Calculated properties

## dissociative electron attachment to gas-phase AsH(OH) forming OH⁻ and AsH
ωB97M-V//ωB97X-D3(BJ) results
remark: not checked against measurements
thermodynamic threshold energy at 0 K: 1.56 eV

## the gas-phase dissociative ionization e⁻ + SiH2(iPr) → SiH2 + iPr⁺ + 2 e⁻
B2GP-PLYP-D3(BJ)//ωB97X-D3(BJ) results
remark: not checked against measurements
thermodynamic threshold energy at 0 K: 9.80 eV